DFT results

Mg2AuAg (space group Fm-3m) / revPBE / electronic density of states near the Fermi level (within about 0.2 eV): 0.277 states/eV per atom / Fermi velocity averaged over the Fermi surface: 12.77 10⁵ m/s
Cd2ZnTe3 (space group Cmc21) / DFT-PBE / V/N: 34.4 A^3/atom
CuPt-ordered GaP0.5As0.5 / GFN1-xTB (tight binding) / bulk modulus B0: 63 GPa
ordered Ge0.5Si0.5O2 (space group Cmmm) / B3LYP / calculated min. direct gap: 5.396 eV
HfZr4Se10 (space group R-3m) / DFT (LDA) / electronic density of states near the Fermi level (within about 0.4 eV): 0.347 states/eV per atom
CaMg2Bi2 (space group P-3m1) / DFT-PBEsol / electron effective mass m*: 0.04 m0
β-Sn3N4, +1.5% axial strain in the [0001] direction / DFT (LDA) / calculated band-gap energy: 0.00 eV; vs lab value: unstrained Sn3N4 (γ, spinel, Fd-3m): band gap 1.6 eV (direct, approximate)
YInN2 (space group P4/mmm), at 3 GPa / PET-OMAD-S (machine-learned potential) / V/N: 13.3 A^3/atom
AsGaSe2Te (space group Cm) / rev-vdW-DF2 / V/N: 24.3 A^3/atom
ordered Cs0.5Li0.5TaO3 (space group R3m) / DFT-r2SCAN (remark: doubtful: it includes the strain energy of another functional's geometry) / formation energy: -2.69 eV per atom
LaPb2TaO6 (space group C2/m), +2.4% equibiaxial strain in (001) / DFT-r2SCAN / lattice parameter along the a axis: 10.31 angstrom / unit-cell parameter b: 6.045 angstrom / lattice parameter c: 6.140 angstrom / ρ: 8.781 g/cm3 / mean distance to the closest neighbouring atom: 2.152 angstrom / d_min(Ta–first shell): 1.986 angstrom
ZrNbCN (space group P4/mmm), P4/mmm order with 67% unlike pairs / DFT-PBE / ρ: 7.391 g/cm3 / mean distance to the closest neighbouring atom: 2.255 angstrom